r²SCAN+rVV10 with HSE06 band edges run on Fm3̄m Al (100)/Fm3̄m KBr (100) interface (remark: this method failed a lab check: a barrier's change between two metals on one substrate) finished: barrier height Φ_Bn = 2.75 eV, barrier height Φ_Bp = 2.77 eV
r²SCAN+rVV10 with HSE06 band edges run on Ru(0001) on CaO(110) (rock salt structure) finished: barrier height Φ_Bn = 2.30 eV
r²SCAN+rVV10 with HSE06 band edges run on ThO₂ (110) (fluorite structure)–Ir (001) interface finished: barrier height Φ_Bn = 3.41 eV
r²SCAN+rVV10 with HSE06 band edges run on P6₃/mmc Hf (101̄1)/P2₁/c As₂Se₃ (010) interface, coincidence cell 2 (remark: this method failed a lab check: a barrier's change between two metals on one substrate) finished: barrier height Φ_Bn = 1.04 eV, barrier height Φ_Bp = 0.929 eV
r²SCAN+rVV10 with HSE06 band edges run on Cmcm ZrSi₂ (010)/Pnma SrGd₂O₄ (001) interface (remark: this method failed a lab check: a barrier's change between two metals on one substrate; 4f levels left out) finished: barrier height Φ_Bn = 1.98 eV, barrier height Φ_Bp = 3.11 eV
r²SCAN+rVV10 with HSE06 band edges run on Fm3̄m TiN (100)/P6₃mc BeO (101̄0) interface (remark: this method failed a lab check: a barrier's change between two metals on one substrate) finished: barrier height Φ_Bn = 4.41 eV, barrier height Φ_Bp = 5.19 eV
r²SCAN+rVV10 with HSE06 band edges run on P4/mbm Nb₃Si₂ (110)/R3m GeTe (112̄0) interface (remark: this method failed a lab check: a barrier's change between two metals on one substrate) finished: barrier height Φ_Bn = 0.557 eV
r²SCAN+rVV10 with HSE06 band edges run on P6/mmm SrPd₅ (0001)/C2/c Al₂Ge₂O₇ (111̄) interface (remark: this method failed a lab check: a barrier's change between two metals on one substrate) finished: barrier height Φ_Bn = 1.49 eV, barrier height Φ_Bp = 4.17 eV
r²SCAN+rVV10 with HSE06 band edges run on P6₃/mmc C (0001)/I4₁/amd ThCl₄ (100) interface (remark: this method failed a lab check: a barrier's change between two metals on one substrate) finished: barrier height Φ_Bn = 0.567 eV, barrier height Φ_Bp = 4.51 eV
r²SCAN with hybrid band edges run on amorphous AlYO3 on 4H-SiC (remark: a learned potential made the glass; this method failed a lab check: barrier for electrons) finished: electron barrier from 4H-SiC into AlYO₃ = 0.701 eV
r²SCAN with HSE06 band edges run on Co2Si on Ga2AsP(110) (remark: this method failed a lab check: a barrier's change between two contacts on one III–V crystal; this method failed a lab check: a barrier's change between two nitrides or other such compounds on Si or Ge) finished: barrier height Φ_Bn = 0.865 eV, barrier height Φ_Bp = 0.943 eV
r²SCAN with hybrid band edges run on 4H-SiC covered by SiO₁.₂₂N₀.₅₂ (remark: a learned potential made the glass; this method failed a lab check: barrier for electrons) finished: electron barrier from 4H-SiC into SiO1.22N0.52 = 2.46 eV
r²SCAN+rVV10 with HSE06 band edges run on P6/mmm TaB2(0001) on F-43m VFeSb(110) (remark: this method failed a lab check: a barrier's change between two metals on one substrate) finished: barrier height Φ_Bn = 0.493 eV, barrier height Φ_Bp = 0.952 eV
r²SCAN+rVV10 with HSE06 band edges run on Fm3̄m Pt (110)/R3m RbIO₃ (112̄0) interface (remark: this method failed a lab check: a barrier's change between two metals on one substrate) finished: barrier height Φ_Bn = 1.22 eV, barrier height Φ_Bp = 2.37 eV
r²SCAN+rVV10 with HSE06 band edges run on Pm3̄m RuAl (110)/R3̄m KPrTe₂ (101̄4) interface, coincidence cell 2 (remark: this method failed a lab check: a barrier's change between two metals on one substrate; 4f levels left out) finished: barrier height Φ_Bn = 0.617 eV, barrier height Φ_Bp = 0.984 eV
r²SCAN+rVV10 with HSE06 band edges run on P63/mmc La(0001) on P-3m1 SrMg2Sb2(0001) (remark: this method failed a lab check: a barrier's change between two metals on one substrate) finished: barrier height Φ_Bn = 0.344 eV, barrier height Φ_Bp = 0.951 eV
r²SCAN+rVV10 with HSE06 band edges run on Fm3̄m Au (100)/Pnma GeS (100) interface, coincidence cell 2 (remark: this method failed a lab check: a barrier's change between two metals on one substrate) finished: barrier height Φ_Bn = 0.835 eV, barrier height Φ_Bp = 0.853 eV
r²SCAN with HSE06 band edges run on MnSi on Ge (100) finished: barrier height Φ_Bn = 0.515 eV, barrier height Φ_Bp = 0.138 eV
r²SCAN+rVV10 with HSE06 band edges run on P6₃/mmc Ta₂AlC (0001)/R3m BaTiO₃ (112̄0) interface (remark: this method failed a lab check: a barrier's change between two metals on one substrate) finished: barrier height Φ_Bn = 0.277 eV, barrier height Φ_Bp = 3.39 eV
r²SCAN+rVV10 with HSE06 band edges run on Fm3̄m Pt (110)/Pnma LaAsTe (101) interface, coincidence cell 2 (remark: this method failed a lab check: a barrier's change between two metals on one substrate) finished: barrier height Φ_Bn = 0.205 eV, barrier height Φ_Bp = 0.250 eV
r²SCAN+rVV10 with HSE06 band edges run on Pm3̄m TmAu (110)/Pna2₁ ZnGeN₂ (010) interface (remark: this method failed a lab check: a barrier's change between two metals on one substrate; 4f levels left out) finished: barrier height Φ_Bn = 1.41 eV, barrier height Φ_Bp = 1.85 eV
r²SCAN+rVV10 with HSE06 band edges run on Ga₂O₃ (010) (β-gallia structure)–Pd (111) interface finished: barrier height Φ_Bn = 1.62 eV; vs measured: Pd on Ga2O3 (β): Schottky barrier for electrons = 1.29 eV (single crystal, (010) face, 300 K, I-V)
r²SCAN+rVV10 with HSE06 band edges run on YPO₄ (100) (zircon structure)–Cu (111) interface finished: barrier height Φ_Bn = 3.61 eV
r²SCAN+rVV10 with HSE06 band edges run on P2₁/m TaSe₃ (101̄)/C2/m As₂Te₃ (100) interface (remark: this method failed a lab check: a barrier's change between two metals on one substrate) finished: barrier height Φ_Bn = 0.577 eV, barrier height Φ_Bp = 0.0886 eV
r²SCAN+rVV10 with HSE06 band edges run on Im-3m Ta(110) on P212121 BaSiO3(001) (remark: this method failed a lab check: a barrier's change between two metals on one substrate) finished: barrier height Φ_Bn = 1.31 eV, barrier height Φ_Bp = 5.15 eV
r²SCAN+rVV10 with HSE06 band edges run on Zr-terminated CaZrO₃ (010) (orthorhombic perovskite structure)–Rh (111) interface finished: barrier height Φ_Bn = 2.74 eV
r²SCAN+rVV10 with HSE06 band edges run on 1L PdS₂ supported on TaC (100) (remark: this method failed a lab check: a barrier's change between two contacts, against spectra) finished: barrier height Φ_Bn = 0.653 eV, barrier height Φ_Bp = 1.58 eV
r²SCAN+rVV10 with HSE06 band edges run on P6₃/mmc Mo₂GaC (0001)/Ibam SiS₂ (100) interface (remark: this method failed a lab check: a barrier's change between two metals on one substrate) finished: barrier height Φ_Bn = 2.29 eV, barrier height Φ_Bp = 1.59 eV
r²SCAN with HSE06 band edges run on Cu on Si (100) finished: barrier height Φ_Bn = 0.502 eV, barrier height Φ_Bp = 0.617 eV; vs measured: Cu on Si: Schottky barrier for electrons = 0.58 eV (n-type, typical value), Schottky barrier for holes = 0.46 eV (p-type, etched surface)
r²SCAN+rVV10 with HSE06 band edges run on Fm3̄m TiN (100)/Ima2 Ba₂In₂O₅ (100) interface (remark: this method failed a lab check: a barrier's change between two metals on one substrate) finished: barrier height Φ_Bn = 1.67 eV, barrier height Φ_Bp = 0.506 eV
r²SCAN+rVV10 with HSE06 band edges run on Fm3̄m PrH₂ (111)/R3̄m KPrTe₂ (101̄1) interface, coincidence cell 4 (remark: this method failed a lab check: a barrier's change between two metals on one substrate; 4f levels left out) finished: barrier height Φ_Bn = 0.0394 eV, barrier height Φ_Bp = 1.56 eV
r²SCAN+rVV10 with HSE06 band edges run on P6₃/mmc Ti₂AlC (0001)/Pnnm RuAs₂ (010) interface (remark: this method failed a lab check: a barrier's change between two metals on one substrate) finished: barrier height Φ_Bn = 0.0177 eV, barrier height Φ_Bp = 0.980 eV